Calculated properties

CoBa₂B₂O₆(100) in C2/m, 8.3 Å thick film / PBEsol+DMFT (remark: not the ground state) / largest long-lived d-shell local moment in the paramagnetic state 2.900 μB / largest unscreened (instantaneous) d-shell local moment 2.920 μB
SnTi₃C in Pm3̄m / PBEsol+DMFT / largest long-lived d-shell local moment in the paramagnetic state 0.252 μB / largest unscreened (instantaneous) d-shell local moment 1.629 μB / quasiparticle mass renormalisation 1.286
CrTi₃Te₈ in R3̄m, Oᵢ⁰ defect, cell size N_atoms = 24 / PBEsol+DMFT / largest long-lived d-shell local moment in the paramagnetic state 3.488 μB / largest unscreened (instantaneous) d-shell local moment 3.690 μB
Co4Zn in I4/m, (110) surface, 3.9 Å film / PBEsol+DMFT / largest long-lived d-shell local moment in the paramagnetic state 1.457 μB / largest unscreened (instantaneous) d-shell local moment 1.788 μB / quasiparticle mass renormalisation 4.281
Fe2TlS2 in I4/mmm, neutral S-on-Tl antisite, 25-atom cell / PBEsol+DMFT / largest long-lived d-shell local moment in the paramagnetic state 0.212 μB / largest unscreened (instantaneous) d-shell local moment 1.816 μB
NiCoMo₂ in P4/mmm, V_{Co}⁰ defect, cell size N_atoms = 32 / PBEsol+DMFT / largest long-lived d-shell local moment in the paramagnetic state 0.421 μB / largest unscreened (instantaneous) d-shell local moment 1.769 μB
NiVP in P6̄2m, O_{P} defect (3-fold site), sublattice concentration 1/9 / PBEsol+DMFT / largest long-lived d-shell local moment in the paramagnetic state 0.881 μB / largest unscreened (instantaneous) d-shell local moment 2.124 μB
CoNi2Cu3Al6 in Cmmm / PBEsol+DMFT / largest long-lived d-shell local moment in the paramagnetic state 0.290 μB / largest unscreened (instantaneous) d-shell local moment 1.337 μB
In2CrAlO6 in R3 / PBEsol+DMFT / largest long-lived d-shell local moment in the paramagnetic state 2.936 μB / largest unscreened (instantaneous) d-shell local moment 3.066 μB
VP₂S₆ in R3, free-standing 2D crystal, number of layers: 1 / PBEsol+DMFT / largest long-lived d-shell local moment in the paramagnetic state 1.232 μB / largest unscreened (instantaneous) d-shell local moment 1.928 μB / quasiparticle mass renormalisation 2.232
Cu2Cr3TaS8 in P2/m / PBEsol+DMFT (remark: not the ground state) / largest long-lived d-shell local moment in the paramagnetic state 3.052 μB / largest unscreened (instantaneous) d-shell local moment 3.297 μB
infinite-layer CuCaO₂ / PBEsol+DMFT / largest long-lived d-shell local moment in the paramagnetic state 0.220 μB / largest unscreened (instantaneous) d-shell local moment 0.789 μB
majindeite (Mo₃Mg₂O₈), W_{Mo} defect, sublattice concentration 1/6 / PBEsol+DMFT (remark: doubtful: a label or description may not fit the structure that was computed) / largest long-lived d-shell local moment in the paramagnetic state 0.027 μB / largest unscreened (instantaneous) d-shell local moment 1.579 μB
V2TiMoO8 in Immm / PBEsol+DMFT / largest long-lived d-shell local moment in the paramagnetic state 1.889 μB / largest unscreened (instantaneous) d-shell local moment 2.171 μB
CrLiRb₂I₆, (101̄0) surface slab, approximately 14 Å thick, indexed in the ordered unit cell, with Br on the outermost I sites / PBEsol+DMFT / largest long-lived d-shell local moment in the paramagnetic state 3.302 μB / largest unscreened (instantaneous) d-shell local moment 3.486 μB
CoLaAs₂ in I4/mmm, V_{As}⁰ defect (4-fold site), cell size N_atoms = 32 / PBEsol+DMFT / largest long-lived d-shell local moment in the paramagnetic state 0.797 μB / largest unscreened (instantaneous) d-shell local moment 1.605 μB
thortveitite-type Y₂Si₂O₇, Mo_{Si} defect, sublattice concentration 1/6 / PBEsol+DMFT / largest long-lived d-shell local moment in the paramagnetic state 1.776 μB / largest unscreened (instantaneous) d-shell local moment 2.142 μB
SnAl₂Co₈Mn₄Si in C2/m / PBEsol+DMFT / largest long-lived d-shell local moment in the paramagnetic state 3.357 μB / largest unscreened (instantaneous) d-shell local moment 3.547 μB
Co₄IrNb in F4̄3m / PBEsol+DMFT / largest long-lived d-shell local moment in the paramagnetic state 0.619 μB / largest unscreened (instantaneous) d-shell local moment 1.740 μB
RuCaBa₂O₆ in I4/m, S_{O} defect (site 1 of 2), with 16.7% sulfur / PBEsol+DMFT (remark: not the ground state) / largest long-lived d-shell local moment in the paramagnetic state 1.480 μB / largest unscreened (instantaneous) d-shell local moment 2.136 μB
FeMnS₃(100) in P2₁/m, 11.1 Å thick film / PBEsol+DMFT / largest long-lived d-shell local moment in the paramagnetic state 3.233 μB / largest unscreened (instantaneous) d-shell local moment 3.461 μB
NbFePb₂O₆ in Amm2 / PBEsol+DMFT (remark: not the ground state) / largest long-lived d-shell local moment in the paramagnetic state 4.628 μB / largest unscreened (instantaneous) d-shell local moment 4.663 μB
Al₆NiRu₃ in Amm2, V_{Al}⁰ defect (site 2 of 6), cell size N_atoms = 30 / PBEsol+DMFT / largest long-lived d-shell local moment in the paramagnetic state 0.079 μB / largest unscreened (instantaneous) d-shell local moment 1.381 μB
Ta4Mo3 in C2/m / PBEsol+DMFT / largest long-lived d-shell local moment in the paramagnetic state 0.058 μB / largest unscreened (instantaneous) d-shell local moment 1.725 μB / quasiparticle mass renormalisation 1.036